Calculated properties

Task: estimate the r²SCAN shifted to the HSE06 gap result for BiScO3 (#62).
Answer: onset of direct absorption at 1 per μm 4.09 eV, calculated onset above band gap 0.20 eV, onset of direct absorption at 10 per μm 4.66 eV, direct absorption at 589 nm 0.00 per μm and efficiency of an ideal solar cell 0.5 μm thick by direct absorption 0.0 %

Q: What does r²SCAN+rVV10 shifted to the HSE06 gap give for C11H12N2O2 (#4)?
A: The onset of direct absorption at 1 per μm is 4.65 eV, the calculated onset above band gap is 0.03 eV, the onset of direct absorption at 10 per μm is 4.69 eV, the direct absorption at 589 nm is 0.00 per μm and the efficiency of an ideal solar cell 0.5 μm thick by direct absorption is 0.0 %.

Q: What does r²SCAN+rVV10 shifted to the HSE06 gap give for NaClO2·3H2O (#2)?
A: The onset of direct absorption at 1 per μm is 5.36 eV, the calculated onset above band gap is 0.47 eV, the onset of direct absorption at 10 per μm is 7.30 eV, the direct absorption at 589 nm is 0.00 per μm and the efficiency of an ideal solar cell 0.5 μm thick by direct absorption is 0.0 %.

Task: estimate the r²SCAN+rVV10 shifted to the HSE06 gap result for Ca5O4(OH)2 (P-3m1).
Answer: onset of direct absorption at 1 per μm 5.80 eV, calculated onset above band gap 0.16 eV, onset of direct absorption at 10 per μm 5.95 eV, direct absorption at 589 nm 0.00 per μm and efficiency of an ideal solar cell 0.5 μm thick by direct absorption 0.0 %

Q: What does r²SCAN shifted to the HSE06 gap give for Rb2SrAg2H6 (R-3m)?
A: The onset of direct absorption at 1 per μm is 3.22 eV, the calculated onset above band gap is 0.39 eV, the onset of direct absorption at 10 per μm is 4.07 eV, the direct absorption at 589 nm is 0.00 per μm and the efficiency of an ideal solar cell 0.5 μm thick by direct absorption is 2.3 %.

Task: estimate the r²SCAN+U shifted to the HSE06 gap result for MnIn(BF4)F2 (#5).
Answer: onset of direct absorption at 1 per μm 4.71 eV, calculated onset above band gap 0.37 eV, onset of direct absorption at 10 per μm 4.73 eV, direct absorption at 589 nm 0.00 per μm and efficiency of an ideal solar cell 0.5 μm thick by direct absorption 0.0 %

Q: What does r²SCAN shifted to the HSE06 gap give for CsLiMoO4 (#173)?
A: The onset of direct absorption at 1 per μm is 6.09 eV, the calculated onset above band gap is 0.00 eV, the onset of direct absorption at 10 per μm is 6.10 eV, the direct absorption at 589 nm is 0.00 per μm and the efficiency of an ideal solar cell 0.5 μm thick by direct absorption is 0.0 %.

Task: estimate the r²SCAN+U+rVV10 shifted to the HSE06 gap result for CdMn3Br8 (#166).
Answer: onset of direct absorption at 1 per μm 4.61 eV, calculated onset above band gap 0.83 eV, onset of direct absorption at 10 per μm 5.34 eV, direct absorption at 589 nm 0.00 per μm and efficiency of an ideal solar cell 0.5 μm thick by direct absorption 0.0 %

Q: What does r²SCAN shifted to the HSE06 gap give for KNaLaTaO5 (#129)?
A: The onset of direct absorption at 1 per μm is 5.86 eV, the calculated onset above band gap is 0.71 eV, the onset of direct absorption at 10 per μm is 6.43 eV, the direct absorption at 589 nm is 0.00 per μm and the efficiency of an ideal solar cell 0.5 μm thick by direct absorption is 0.0 %.

Task: estimate the r²SCAN+rVV10 shifted to the HSE06 gap result for NaBC6H3F5 (#4).
Answer: onset of direct absorption at 1 per μm 5.61 eV, calculated onset above band gap 0.62 eV, onset of direct absorption at 10 per μm 5.68 eV, direct absorption at 589 nm 0.00 per μm and efficiency of an ideal solar cell 0.5 μm thick by direct absorption 0.0 %

Q: What does r²SCAN shifted to the HSE06 gap give for NaSi2BO6 (#15)?
A: The onset of direct absorption at 1 per μm is 7.96 eV, the calculated onset above band gap is 0.86 eV, the onset of direct absorption at 10 per μm is 9.11 eV, the direct absorption at 589 nm is 0.00 per μm and the efficiency of an ideal solar cell 0.5 μm thick by direct absorption is 0.0 %.

Q: What does r²SCAN+rVV10 shifted to the HSE06 gap give for C11H11CaNO7 (#2)?
A: The onset of direct absorption at 1 per μm is 3.06 eV, the calculated onset above band gap is 0.02 eV, the onset of direct absorption at 10 per μm is 3.43 eV, the direct absorption at 589 nm is 0.00 per μm and the efficiency of an ideal solar cell 0.5 μm thick by direct absorption is 2.4 %.